Simulation summary

| Compound | Space group | System | Functional | Remark | Result |
|---|---|---|---|---|---|
| barium iridium phosphide (BaIr2P2) | No. 139 | - | revPBE | - | D(E) averaged from about 0.2 eV below to about 0.2 eV above EF 0.503 states/eV per atom |
| lanthanum bismuth scandium oxide (La2BiScO6) | No. 123 | - | vdW-DF-C09 | - | D(E) averaged from about 0.2 eV below to about 0.2 eV above EF 0.404 states/eV per atom |
| CoPt2Ni intermetallic | No. 160 | - | rSCAN | - | D(E) averaged from about 0.2 eV below to about 0.2 eV above EF 0.962 states/eV per atom; mean magnitude of the group velocity on the Fermi surface 4.073 10⁵ m/s; electron spin polarization in an energy window around EF -62.21 %; maximum atom-resolved spin moment 2.046 μ_B |
| zirconium molybdenum nitride (ZrMoN2) | No. 164 | - | MS2 | - | D(E) averaged from about 0.2 eV below to about 0.2 eV above EF 0.288 states/eV per atom; mean magnitude of the group velocity on the Fermi surface 3.713 10⁵ m/s |
| bcc zirconium | - | - | DFT-PBE | - | D(E) averaged from about 0.2 eV below to about 0.2 eV above EF 1.643 states/eV per atom |
| ordered Ta0.5Nb0.5Se4 | No. 89 | +0.8% biaxial strain in the (001) plane | DFT-PBE | - | D(E) averaged from about 0.2 eV below to about 0.2 eV above EF 0.266 states/eV per atom; E(ε) − E(0) 1.066 meV per atom; avg. in-plane stress (+ = tension) 0.957 GPa |
| vanadium disulfide | - | 2D sheet, on the lattice of NbS2 | DFT-PBEsol | - | D(E) averaged from about 0.2 eV below to about 0.2 eV above EF 0.576 states/eV per atom; electron spin polarization in an energy window around EF -63.84 %; maximum atom-resolved spin moment 0.724 μ_B |
| CsBa intermetallic | No. 12 | -1% uniaxial strain along [010] | DFT-PBEsol | - | D(E) averaged from about 0.2 eV below to about 0.2 eV above EF 1.456 states/eV per atom; E(ε) − E(0) 0.131 meV per atom; uniaxial tensile stress (negative in compression) -0.041 GPa |
| PtCu5 intermetallic | No. 47 | - | DFT-PBE | - | D(E) averaged from about 0.2 eV below to about 0.2 eV above EF 0.339 states/eV per atom |
| TiNbCu2 intermetallic | No. 99 | on the lattice of TiMoCu2 | optB88-vdW | - | D(E) averaged from about 0.2 eV below to about 0.2 eV above EF 0.671 states/eV per atom; mean magnitude of the group velocity on the Fermi surface 3.068 10⁵ m/s |
| AuGe2SbTe5 | No. 156 | +2% biaxial strain in the (0001) plane, other dimensions held | DFT-PBEsol | - | D(E) averaged from about 0.2 eV below to about 0.2 eV above EF 0.661 states/eV per atom |
| CuIn intermetallic | No. 123 | on the lattice of AgIn | rSCAN | - | D(E) averaged from about 0.2 eV below to about 0.2 eV above EF 0.384 states/eV per atom; mean magnitude of the group velocity on the Fermi surface 11.60 10⁵ m/s |
| GaZn2 intermetallic | No. 139 | on the lattice of GaAl2 | DFT-PBEsol | - | D(E) averaged from about 0.2 eV below to about 0.2 eV above EF 0.316 states/eV per atom |
| zirconium molybdenum niobium nitride (Zr2MoNb2N5) | No. 160 | - | WC | doubtful | D(E) averaged from about 0.2 eV below to about 0.2 eV above EF 0.477 states/eV per atom |
| Ca2Hg3Sn intermetallic | No. 166 | - | PBE+D3(BJ) | doubtful: the k-mesh, or the interpolation on it, may be too coarse | D(E) averaged from about 0.2 eV below to about 0.2 eV above EF 0.478 states/eV per atom |
| MoSe3TeTi | No. 156 | - | DFT (LDA) | - | D(E) averaged from about 0.2 eV below to about 0.2 eV above EF 0.309 states/eV per atom |
| tantalum nitride (Ta4N5) | No. 87 | - | DFT (LDA) | - | D(E) averaged from about 0.2 eV below to about 0.2 eV above EF 0.177 states/eV per atom |
| Ag2Al3 intermetallic | No. 164 | -4.5% uniaxial strain along [0001], other dimensions held | DFT (LDA) | - | D(E) averaged from about 0.2 eV below to about 0.2 eV above EF 0.310 states/eV per atom |
| NbCo2Mo intermetallic | No. 99 | - | DFT-PBEsol | - | D(E) averaged from about 0.2 eV below to about 0.2 eV above EF 1.109 states/eV per atom; mean magnitude of the group velocity on the Fermi surface 2.931 10⁵ m/s; Drude ħω_p (rms average over x, y and z) 5.406 eV; bare in-plane plasma frequency ωp,ab 5.806 eV; free-carrier plasma energy in the c direction 4.501 eV; orientation-averaged ρλ product 6.590 10⁻¹⁶ Ω m² |
| CNNb2 | No. 44 | +1.5% biaxial strain in the (001) plane, other dimensions held | DFT (LDA) | - | D(E) averaged from about 0.2 eV below to about 0.2 eV above EF 0.546 states/eV per atom; mean magnitude of the group velocity on the Fermi surface 3.249 10⁵ m/s |
| Al2Se2Te | No. 160 | - | rev-vdW-DF2 | - | D(E) averaged from about 0.2 eV below to about 0.2 eV above EF 0.213 states/eV per atom |
| TiNbAl2 intermetallic | No. 225 | on the lattice of TiNbRu2 | DFT-PBEsol | - | D(E) averaged from about 0.2 eV below to about 0.2 eV above EF 0.881 states/eV per atom; mean magnitude of the group velocity on the Fermi surface 3.645 10⁵ m/s; Drude ħω_p (rms average over x, y and z) 4.941 eV; orientation-averaged ρλ product 8.853 10⁻¹⁶ Ω m² |
| W2CoNi | Pmmm | - | DFT-PBE | - | D(E) averaged from about 0.2 eV below to about 0.2 eV above EF 0.735 states/eV per atom; mean magnitude of the group velocity on the Fermi surface 3.735 10⁵ m/s |
| Ta2TiVC4 | C2/m | - | SCAN | - | D(E) averaged from about 0.2 eV below to about 0.2 eV above EF 0.396 states/eV per atom |